antiparallel ZnCl2/HfS2 heterobilayer (CdI2-type ZnCl2 on top) in AbC AcB stacking, site letters run upward, cations lowercase and anions uppercase, layers constrained to equal in-plane lattice constants | optB86b-vdW (remark: not checked against measurements) | valence band maximum relative to the vacuum above -6.332 eV | conduction band minimum relative to the vacuum above -5.250 eV
stack of two WSSe monolayers with opposing dipoles (S-W-Se/Se-W-S) in the AbA BcB arrangement, P⊥ = 2 GPa, sites bottom → top, anions uppercase | HSE06 on r2SCAN+rVV10 geometries (remark: not checked against measurements) | valence band maximum relative to the vacuum above (at Γ) -5.979 eV | share of the valence band maximum on layer 1 from the bottom 45 % | share of the valence band maximum on layer 2 from the bottom 55 % | conduction band minimum relative to the vacuum above (at K) -4.081 eV | share of the conduction band minimum on layer 1 from the bottom 100 % | share of the conduction band minimum on layer 2 from the bottom 0.00 %